Compound & Symmetry & Functional & Volume [Å³ per atom] \\
\hline
B2 YCu & - & r2SCAN & 20.8 \\
ScMgZrRu & P4mm, no. 99 & r2SCAN & 20.0 \\
BaAl3Ge3 & Pm-3n, no. 223 & r2SCAN & 25.1 \\
WOI2Br2 & C2/m, no. 12 & r²SCAN+rVV10 & 28.3 \\
ordered In0.75Ga0.25 & Fm-3m, no. 225 & r2SCAN & 24.6 \\
Cu2AuSiS4 & I-42m, no. 121 & r2SCAN & 18.5 \\
NaHoCl4 & P2/c & r²SCAN+rVV10 & 26.4 \\
IrSi4P4 & P1, no. 1 & r2SCAN & 16.9 \\
PdAu6Zn5 & Cmmm, no. 65 & r2SCAN & 15.8 \\
La3Ni6Sb5 & Pmmn & r2SCAN & 20.3 \\
EuAu2(SO4)4 & C2/m, no. 12 & r2SCAN & 14.6 \\
Sc2Hf5Zr5 & C2/m & r2SCAN & 23.0 \\
C12H15N5O5 & P-1, no. 2 & r²SCAN+rVV10 & 8.6 \\
Rh2SnS3 & P-3m1, no. 164 & r2SCAN & 17.9 \\
CdGaBr5 & C2/c, no. 15 & r²SCAN+rVV10 & 32.4 \\
CaY2SnN & P4/mmm, no. 123 & r2SCAN & 22.2 \\